Computed values

Crystal & Symmetry & Theory & Remark & Magnetic moment per atom [μ_B/atom] \\
\hline
Mg$_2$Ir$_5$BeB$_2$ & P4/mbm & r2SCAN meta-GGA & - & 0.0 \\
Bi4TeS2 & R-3m & r2SCAN+D4 & - & 0.0 \\
Cu$_2$CdGeTe$_3$S & Cm & HSE06 hybrid DFT & - & 0.0 \\
CaCu6In6 & Immm & r2SCAN meta-GGA & - & 0.0 \\
Cd2P2O7 & C2/c & r2SCAN meta-GGA & - & 0.0 \\
Ba$_8$BiCr$_7$F$_{40}$ & P1 & r2SCAN+U & the magnetic order is undecided & 0.1 \\
Fe$_{64}$NiSi$_{63}$ & Pm$\bar{3}$m & GGA-PBEsol & - & 0.0 \\
SrHf(PO$_4$)$_2$ & C2/m & r2SCAN meta-GGA & - & 0.0 \\
CrZr31N32 & Pm-3m & r2SCAN meta-GGA & the magnetic order is undecided & 0.0 \\
thortveitite-type scandium disilicate & - & r2SCAN meta-GGA & - & 0.0 \\
double perovskite Sr$_2$AlSbO$_6$ & - & r2SCAN+rVV10 & - & 0.0 \\
Rb2CdGeTe4 & I-42m & r2SCAN meta-GGA & - & 0.0 \\
Mg2HgCdS4 & I-42m & r2SCAN+rVV10 & - & 0.0 \\
Mg$_2$Ga$_2$Se$_4$S & P$\bar{3}$m1 & r2SCAN+rVV10 & - & 0.0 \\
HfTaC$_2$ & R$\bar{3}$m & r2SCAN+rVV10 & - & 0.0 \\
Sc$_3$ZrO & P4/mmm & r2SCAN meta-GGA & - & 0.0 \\
La3Pt4In4 & Immm & r2SCAN meta-GGA & - & 0.0 \\
Er$_2$InTe & R$\bar{3}$m & r2SCAN meta-GGA & 4f moments left out & 0.0 \\
Ti$_3$W$_{13}$ & Pm$\bar{3}$m & r2SCAN meta-GGA & - & 0.0 \\
Ni7Zn6Ge2 & Fd-3m & r2SCAN meta-GGA & - & 0.0 \\
cubic lead magnesium tungstate & - & HSE06 hybrid DFT & - & 0.0 \\
3R-calcium disilicide & - & r2SCAN meta-GGA & - & 0.0 \\
LaCu$_4$ & I$\bar{4}$m2 & GGA-PBEsol & - & 0.0 \\
Bi$_6$O$_8$Te & R$\bar{3}$ & HSE06 hybrid DFT & - & 0.0 \\